Cd3S2BrCl (P213)
functional: r2SCAN+rVV10
hydrogenic donor binding energy: 32.2 meV
donor Bohr radius: 18.8 Å
static dielectric constant for point-charge screening: 12.3

Mg4Se3S (Pm-3m)
functional: DFT-r2SCAN
hydrogenic donor binding energy: 14.8 meV
donor Bohr radius: 25.4 Å
static dielectric constant for point-charge screening: 19.0

CaMgSe2 (R-3m)
functional: r2SCAN+rVV10
hydrogenic donor binding energy: 48.61 meV
donor Bohr radius: 11.1 Å
static dielectric constant for point-charge screening: 13.1

BaPb2TeSe2 (P-3m1)
functional: r2SCAN+rVV10
hydrogenic donor binding energy: 1.4 meV
donor Bohr radius: 95.2 Å
static dielectric constant for point-charge screening: 53.8

Pb2YSbO6 (C2)
functional: DFT-r2SCAN
hydrogenic donor binding energy: 3.5 meV
donor Bohr radius: 41.1 Å
static dielectric constant for point-charge screening: 50.0

Ag2CdGeSeS3 (Pc)
functional: DFT-r2SCAN
hydrogenic donor binding energy: 23.4 meV
donor Bohr radius: 31.9 Å
static dielectric constant for point-charge screening: 9.6

CuZnScS3 (R3m)
functional: DFT-r2SCAN
hydrogenic donor binding energy: 160.7 meV
donor Bohr radius: 3.1 Å
static dielectric constant for point-charge screening: 14.2

Mg5Zn4O9 (Cmc21)
functional: DFT-r2SCAN
hydrogenic donor binding energy: 110.82 meV
donor Bohr radius: 9.5 Å
static dielectric constant for point-charge screening: 6.9

Zn4In5Ga3S16 (R-3m)
functional: DFT-r2SCAN
hydrogenic donor binding energy: 24.0 meV
donor Bohr radius: 21.6 Å
static dielectric constant for point-charge screening: 13.8

HfGe4O10 (Pbcn)
functional: DFT-r2SCAN
hydrogenic donor binding energy: 23.7 meV
donor Bohr radius: 20.0 Å
static dielectric constant for point-charge screening: 15.1

Ca7Mg2Te4Se5 (P-3m1)
functional: DFT-r2SCAN
hydrogenic donor binding energy: 58.1 meV
donor Bohr radius: 9.6 Å
static dielectric constant for point-charge screening: 12.8